Calculated properties

formula, case, method, remark, C_Q (e²qQ/h) of ¹⁷O [MHz], quadrupolar asymmetry
amorphous InGaZnO4 (cooled at 3 K/ps), "O atom (bonded to 1 In, 1 Ga and 1 Zn; 2.91 Å from the defect) at an O vacancy holding one H (charge -1; as H on metal; the missing O was bonded to 1 In, 1 Ga and 1 Zn; nearest metals Zn at 1.7 Å, In at 2.0 Å, Ga at 2.6 Å, Ga at 3.4 Å and Ga at 3.6 Å)", r2SCAN, "such values missed their lab check; a learned potential made the glass; metals trap two of the electrons, and in HSE06 such forms are almost never as stable as charge +1", 5.25, 0.20